Calculated properties

formula  symmetry  case  functional  remark  transverse orbital magnetoresistance Δρ/ρ at Bλ = 100 T nm (averaged over three axes) [%]  transverse orbital magnetoresistance Δρ/ρ at Bλ = 1000 T nm (averaged over three axes) [%]  ordinary (orbital) longitudinal magnetoresistance averaged over three axes at a field–mean-free-path product of 100 T nm [%]  ordinary (orbital) longitudinal magnetoresistance averaged over three axes at a field–mean-free-path product of 1000 T nm [%]
NiMoP  P-62m  r2SCAN structure  r2SCAN with spin–orbit coupling + Boltzmann transport with a constant mean free path  not checked against measurements  0.83  23  0.26  5.4
Zr5InPb3  P63/mcm  r2SCAN structure  r2SCAN with spin–orbit coupling + Boltzmann transport with a constant mean free path  not checked against measurements  3.8  66  1.5  20
SrIr2B2  Fddd  r2SCAN structure, axes a < b < c  PBEsol + Boltzmann transport with a constant mean free path  not checked against measurements  2.1  62  0.94  17
Li  Im-3m  r2SCAN structure  r2SCAN + Boltzmann transport with a constant mean free path  not checked against measurements  0.002  0.11  0.001  0.090
Heusler SnNi2Sc  Fm-3m  r2SCAN structure  LAK + Boltzmann transport with a constant mean free path  not checked against measurements  1.1  30  0.72  14
ZnPtSc  Cmcm  r2SCAN structure, axes a < c < b  r2SCAN with spin–orbit coupling + Boltzmann transport with a constant mean free path  not checked against measurements  1.3  38  0.41  13
Au2YSi2  I4/mmm  r2SCAN structure  r2SCAN + Boltzmann transport with a constant mean free path  not checked against measurements  0.73  23  0.59  20
Bi2Hf  Pnnm  r2SCAN structure, axes c < a < b  r2SCAN with spin–orbit coupling + Boltzmann transport with a constant mean free path  not checked against measurements; without dispersion, so weakly bound layers or chains may lie too far apart  3.3  94  0.87  9.0
Al2CaSi2  P-3m1  r2SCAN structure  r2SCAN + Boltzmann transport with a constant mean free path  not checked against measurements  3.7  140  1.1  17
SnAgLi2  Fm-3m  r2SCAN structure  r2SCAN + Boltzmann transport with a constant mean free path  not checked against measurements; the lattice has imaginary phonons at 295 K in one or more functionals  0.62  29  0.30  13
Rh3YSi2  P6/mmm  r2SCAN structure  LAK + Boltzmann transport with a constant mean free path  not checked against measurements  1.8  31  0.68  12
YCuP2  P4/nmm  r2SCAN structure  HSE06 + Boltzmann transport with a constant mean free path  not checked against measurements  0.77  41  0.14  1.8